Calculations on TaNi6Cd (P4/mmm) (-3% biaxial strain in the (001) plane) with DFT-LDA yield a volume per atom of 11 Å³ per atom.

Calculations on ordered SnSSe₀.₅Te₀.₅ (P2₁/m, no. 11) with BEEF-vdW yield a calculated band gap of 0.0 eV.

Calculations on Ag₂S₃ (Fdd2, no. 43) with MS1 (remark: doubtful: it relaxed to a cell whose proportions differ from the given one's by over 8%) yield an E_form of 0.0 eV/atom.

Calculations on In₂SSe₂ (R3m, no. 160) with r²SCAN+D3(BJ) yield an E_form of -0.7 eV/atom.

With DFT-LDA, we obtain for VAgCd₂ (P4/mmm, no. 123) a net magnetic moment μ of 0.0 μB per atom.

With GGA-PBEsol, we obtain for NbWMn2 (Pm-3m) an E_form of 0.0 eV/atom.

With SevenNet-l3i5 (machine-learned potential), we obtain for CdBH₅ (C2/c, no. 15) a frequency of the lowest Γ-point optical mode (negative values denote imaginary frequencies) of 41.08 cm^-1.

With HSE06 hybrid DFT, we obtain for K₄NiPdS₄ (C2/m, no. 12) a mean bond length between the S site and its 2 nearest neighbours of 2.309 Å.

With SevenNet-l3i5 (machine-learned potential), we obtain for RuAs₄ (C222₁, no. 20) a volume per atom of 19 Å³ per atom.

Calculations on BaCoSe₂O₈ (R3̄, no. 148) (spins 120° spiral) with r2SCAN meta-GGA yield a net magnetic moment μ of 0.0 μB per atom.

Calculations on Mn2Fe3Pt2Ni3 (P4/mmm) with PET-OMat-S (machine-learned potential) yield a volume per atom of 13 Å³ per atom.

With GGA-PBEsol, we obtain for Co₂N (dicobalt nitride) (Pnnm, no. 58) a Debye temperature derived from elastic moduli of 560.1 K.

Calculations on ZrNbC (P3̄m1, no. 164) (at 10 GPa) with r²SCAN-L yield a volume per atom of 15 Å³ per atom.

Calculations on TaWNiAl₅ (Pmm2, no. 25) with r2SCAN meta-GGA yield a B0 of 160 GPa.

With HSE06 hybrid DFT, we obtain for B2Al4As5P (P3m1) a calculated band gap of 1.1 eV.

With PET-MAD-S 1.6 (machine-learned potential), we obtain for ordered YNi₄Si₀.₅Ge₀.₅ (Immm, no. 71) (-1% biaxial strain in the (001) plane) a strain energy per atom of 2.448 meV atom⁻¹ and an average in-plane stress (σxx + σyy)/2 (tensile > 0) of -2.924 GPa.

With OFR2, we obtain for Fe₂Co₅Ni₂Si (P4/mmm, no. 123) a volume per atom of 10 Å³ per atom.

With r²SCAN+SOC, we obtain for HfNb₂Si₃Ge₃ (C2, no. 5) an average DOS within approximately ±0.2 eV of the Fermi level of 0.221 states/eV per atom.

Calculations on C14H9I (Pnma) (at 1.5 GPa) with rVV10 yield a calculated band gap of 2.3 eV.

With EV93, we obtain for UIrSi (Pnma) a net magnetic moment μ of 0.4 μB per atom.

Calculations on Ga3AlTeSe3 (P3m1) (at 1 GPa) with HSE06+D3 yield a calculated lowest direct bandgap of 1.438 eV and a hole conductivity effective mass (directional harmonic mean) of 0.330 m_0.

With r2SCAN meta-GGA, we obtain for LaCuSb₂O₇Cl (P4/mmm, no. 123) a net magnetic moment μ of 0.1 μB per atom.

With r2SCAN meta-GGA, we obtain for Pd₆In (R3̄, no. 148) a volume per atom of 16 Å³ per atom.

Calculations on WZrS₂Se₂ (P3m1, no. 156) with optB88-vdW (remark: doubtful: it includes the strain energy of another functional's geometry) yield an E_form of -1.0 eV/atom.